First-principles data

At the r²SCAN-L level, potassium thiogallate (KGaS$_{2}$) (I4/mcm) shows an atomic volume of 23 Å3/atom. According to r²SCAN+D4, BaSrBiF (P4/nmm) (remark: doubtful) has a mean electronic dielectric constant ε$_{∞}$ of 6.537 and an isotropically averaged refractive index n(λ → ∞) of 2.557. At the PET-OMAD-S+D3(BJ) (machine-learned potential) level, Mg2Zn3O5 (I-4m2) shows a shear modulus (VRH average) of 40.35 GPa, an aggregate Young's modulus Y (VRH) of 110.3 GPa, a C$_{11}$ of 211.1 GPa, a C$_{12}$ of 80.97 GPa, a C$_{13}$ of 124.2 GPa and a C$_{33}$ of 161.6 GPa. At the HSE06 hybrid DFT level, HfZrNiS$_{4}$ (Cm) shows a highest phonon frequency at q = 0 for the cell used in the calculation of 375.1 1/cm and an excess enthalpy over a mechanical mixture of Cm Zr$_{2}$NiS$_{4}$ and Cm Hf$_{2}$NiS$_{4}$ of 1.733 meV atom⁻¹. According to SOGGA11, HfNbV$_{2}$C$_{4}$ (Pmm2) (cell parameters taken from HfNbTi$_{2}$C$_{4}$) has a DOS within ~0.2 eV of E$_{F}$ of 0.469 states/eV per atom. At the HSE06 hybrid DFT level, InGeSb (Cm) (cell parameters taken from InGeBi) shows a calculated bandgap energy of 0.0 eV. According to optB86b-vdW, BaNbSbO6 (Cm) has an atomic volume of 16 Å3/atom. At the MACE-MPA-0 (machine-learned potential) level, CoNi$_{3}$Pt$_{2}$ (P3m1) shows a bulk elastic modulus of 218 GPa. According to PET-OMat-S (machine-learned potential), discandium carbide (Sc$_{2}$C) (P$\bar{3}$m1) (-1% equibiaxial strain in (0001)) has a lowest optical-branch frequency at the BZ center (negative for an imaginary mode) of 200.1 1/cm. According to r2SCAN meta-GGA, magnesium cyanamide (MgCN$_{2}$) (R$\bar{3}$m) has an atomic volume of 11 Å3/atom. According to DD-RSH-CAM, Lu2NbPO8 (P-42m) has a calculated bandgap energy of 6.4 eV. At the r2SCAN meta-GGA level, MgZrIrMn (F$\bar{4}$3m) (remark: without LO-TO splitting) shows a highest optical phonon frequency at Γ of 293 1/cm. According to GAM, MgCaSe$_{2}$ (R3m) has a lowest optical-branch frequency at the BZ center (negative for an imaginary mode) of 45.03 1/cm. According to SG4, SnGe$_{2}$C (R3m) has a DOS within ~0.4 eV of E$_{F}$ of 0.102 states/eV per atom. At the HSE06 hybrid DFT level, Hf4CF3 (Pm-3m) shows a DOS within ~0.2 eV of E$_{F}$ of 0.395 states/eV per atom. According to r²SCAN+D3(BJ)-ATM, SrCa$_{3}$Te$_{3}$S (Amm2) has an atomic volume of 31 Å3/atom.